DFT results

SrLa₂Rh₂ in C2/m, monoclinic was studied in r²SCAN, where its DOS at the Fermi level equals 0.63 per eV per atom.

Within r²SCAN, KCuZrSe₃ in Cmcm, orthorhombic is found to have an energy separation between the two highest valence bands of 0.23 eV.

RbLiHfF6 in P-31c was studied in r²SCAN, where its in-plane (ab) electron effective mass equals 0.63 mₑ and its electron effective mass m_e* along the c direction equals 0.64 mₑ.

Within r²SCAN+rVV10, Fr₃Cu₃Sb₂ in R3̄m, rhombohedral is found to have a mean atoms-in-molecules (AIM) basin volume for Fr of 42.4 Å³, a mean atoms-in-molecules (AIM) basin volume for Cu of 23.8 Å³ and a mean atoms-in-molecules (AIM) basin volume for Sb of 42.0 Å³.

Within r²SCAN+rVV10, ZnSn₂Br₆ in C2/c, monoclinic is found to have a n(Zn 3d) per atom summed over filled states of 10, an occupied Zn 3d band center relative to the valence band maximum of -6.40 eV, a n(Sn 5s) per atom summed over filled states of 1.9, an occupied Sn 5s band center relative to the valence band maximum of -5.12 eV, a n(Sn 5p) per atom summed over filled states of 1.5 and a n(Br 4p) per atom summed over filled states of 5.4.

Within r²SCAN+U, ZrTiF₆ in R3̄m, rhombohedral is found to have an average Zr Bader charge of 2.87 e, an average Ti Bader charge of 1.76 e and an average F Bader charge of -0.77 e.

Within r²SCAN+rVV10 shifted to the HSE06 gap, Y₇CoI₁₂ in R3̄, rhombohedral is found to have a calculated E_onset − E_g of 0.08 eV, a direct absorption onset at α = 10 μm⁻¹ of 1.14 eV, a direct absorption coefficient at 589 nm of 7.2 per μm and a maximum theoretical PV efficiency for a 0.5-micrometer-thick absorber (direct absorption only) of 19.3 %.

Within r²SCAN+rVV10, CsK₂Cu₃As₂ in R3̄m, rhombohedral is found to have an elastic stiffness constant C11 of 46.6 GPa, an elastic stiffness constant C12 of 16.0 GPa, an elastic stiffness constant C13 of 22.1 GPa, an elastic stiffness constant C33 of 48.1 GPa, an elastic stiffness constant C44 of 22.1 GPa and an elastic stiffness constant C14 of -7.2 GPa.

Within r²SCAN, SrNiSnAs in Cmcm, orthorhombic is found to have an atomic volume of 21.9 Å^3/atom.

Na3Sm2DySe6 in C2/m was studied in r²SCAN+rVV10 shifted to the HSE06 gap, where its refractive index along c* at a wavelength of 589 nm equals 2.43, its refractive index at 589 nm for light polarized along b equals 2.61 and its refractive index n_a at 589 nm equals 2.61.

Within r²SCAN, VFeB₄ in P6/mmm, hexagonal is found to have an elastic stiffness constant C11 of 630 GPa, an elastic stiffness constant C12 of 140 GPa, an elastic stiffness constant C13 of 120 GPa, an elastic stiffness constant C33 of 253 GPa and an elastic stiffness constant C44 of 129 GPa.

Within r²SCAN+rVV10, CsLaMnS3 in Cmcm is found to have a conduction-band effective mass of 2.40 mₑ.